HfTi2GeO8 (P2/m, no. 10); DFT-HSE06; volume per atom: 10.6 A^3/atom
ordered Hf0.5Ti0.5Te2 (P2/m, no. 10), 6 GPa; HSE06+D3(BJ); theoretical energy band gap: 0.00 eV
Co4Al3Ge (P4/mmm, no. 123); DFT (LDA); N(E) within ~0.2 eV of EF: 0.680 states/eV per atom; spin polarization P close to the Fermi level: 11.45 %; maximum spin magnetic moment on a single atom: 0.382 μ_B
Y3PdZn2 (P-3m1); DFT-PBEsol; ρ(300 K): 38.0 μΩ·cm